* clean W(110) vs. a-Si3N4 bearing 4.3 NH2/nm² and 4.3 NH/nm², initial uptake of HfCl4 after the inhibitor isopropanol (100 Pa; a full layer wherever it stays), 10 Pa precursor partial pressure: transition-state theory on r2SCAN+rVV10 (no better than guessing on published processes) (remark: this method missed its lab check on sticking probabilities; first steps on ideal surfaces, not a film's selectivity; one patch of a glass that a learned potential made; the slab has a lower form; this approach missed its lab check on selectivity; uptake on Si3N4 is rough; uptake on W(110) is rough) log10(R_W(110)/R_Si3N4) for uptake at 150 °C -10.0, log10(R_W(110)/R_Si3N4) for uptake at 250 °C -9.0, log10(R_W(110)/R_Si3N4) for uptake at 350 °C -9.0